| Formula | Space group | Method | Result |
|---|---|---|---|
| Y<sub>2</sub>CBi | R-3m, #166 | r2SCAN meta-GGA | occupied Bi 6p band center relative to the Fermi level -2.65 eV |
| AlFeCuS<sub>4</sub> | P4<sub>1</sub>22, #91 | r2SCAN meta-GGA | occupied S 3p band center relative to the Fermi level -3.82 eV |